DFT results

O8P2SrTi (space group P-3m1) by HSE06 → calculated energy band gap 3.97 eV; vs measured: O8P2SrTi (phase not stated): optical gap 3.6 eV (UV absorption edge, UV-Vis absorption)